ZrCoSiGe in R3m, As substituting for Si, 12.5% As by r²SCAN → DOS within ~0.4 eV of E$_{F}$ 0.519 states/eV per atom
CuCo$_{2}$Te$_{4}$ in I4$_{1}$/amd, neutral tellurium-on-copper antisite defect ($\mathrm{Te_{Cu}}$), 28 atoms/cell by r²SCAN-L → DOS within ~0.4 eV of E$_{F}$ 0.448 states/eV per atom
CaPt2 in P63/mmc by DFT-LDA → DOS within ~0.4 eV of E$_{F}$ 0.562 states/eV per atom
Ca$_{2}$Pt$_{3}$CuAs$_{4}$ in C222, lead substitutional on arsenic ($\mathrm{Pb_{As}}$) (site 2 of 3), substituted fraction x = 1/12 by optPBE-vdW → DOS within ~0.4 eV of E$_{F}$ 0.383 states/eV per atom